Calculated properties

| crystal | theory | remark | result |
|---|---|---|---|
| gas-phase reaction SiPh(OMe)3 + NH3 → SiPh(NH2)(OMe)2 + MeOH | ωB97M(2)//PBE0-D3(BJ) | not checked against measurements; the barrier from the reactants' complex may be much higher | apparent enthalpy barrier of the single step at 298 K, relative to infinitely separated reactants 122.4 kJ mol⁻¹ |
| the Σ17 (223)[1-10] symmetric tilt grain boundary in CsCl-type NiAl | DFT-r2SCAN | not checked against measurements; the cut leaves faces that lie above the crystal's plain ones; may depend on the cell's size | work of separation (W_sep) 3.67 J m-2 |